| Formula | Case | Functional | Remark | log10 of net reaction events per site per second at 150 °C, disregarding competing reactions | log10 of net reaction events per site per second at 250 °C, disregarding competing reactions | log10 of net reaction events per site per second at 350 °C, disregarding competing reactions |
|---|---|---|---|---|---|---|
| methylated amorphous SiO2 with 2.8 × 10¹⁴ Si-CH3/cm² and 1.4 × 10¹⁴ OH/cm² (SiOCH model) | reaction O-H* + Ru(EtCp)2 → O-Ru(EtCp)* + EtCpH (Ru(EtCp)2 = bis(ethylcyclopentadienyl)ruthenium) at a full inhibitor layer of 1,3-dimethylimidazol-2-ylidene (bound by IMe + H* → C5H9N2*; 0.7 per nm²), 1.45 nm² cell, gas at 10 Pa | transition-state theory on HSE06-D3(BJ)//r²SCAN+rVV10 | not checked against measurements; one patch of a glass that a learned potential made; the slab may have a lower form; with estimated vibrations | -20.8 | -16.3 | -13.6 |